crystal & method & result \\
\hline
Fm-3m Pt(111) on Fm-3m Ir(111), fit 2 & r²SCAN+rVV10 & ideal work of separation (W$_{sep}$) 4.28 J m⁻²; shortest distance across the interface 2.57 Å; ΔΦ (Pt relative to Ir) 0.269 eV \\
Fm-3m Rb2Te(111) on P21/c La2SiO5(100) & r²SCAN+rVV10 with HSE06 band edges & valence band discontinuity ΔE$_v$ (positive if higher in Rb$_2$Te) 1.75 eV; conduction band discontinuity ΔE$_c$ (positive if higher in Rb$_2$Te) -1.97 eV \\